DFT results

crystal  case  method  remark  isotropic ²⁷Al hyperfine coupling a [MHz]  axial ²⁷Al hyperfine coupling b (A∥ = a + 2b) [MHz]
wurtzite AlN  C-for-N substitution adjacent to a Li-for-Al substitution, charge -2, spin 1/2, about C3v symmetry, nucleus: Al with 4 N at 1.90 to 1.94 Å, 2.8 Å from the atom with the most spin  DD-PBE0 on HSE06 geometries  the isotropic part lacks core polarization  -8.23  0.87
sapphire (Al2O3)  C-for-O substitution adjacent to a C-for-O substitution, charge 0, spin 1, about C1 symmetry, nucleus: Al with 5 O at 1.86 to 2.01 Å and 1 C at 1.98 Å, 1.98 Å from the atom with the most spin, mean of 2 alike  hybrid DFT (HSE06)  the isotropic part lacks core polarization  75.5  5.95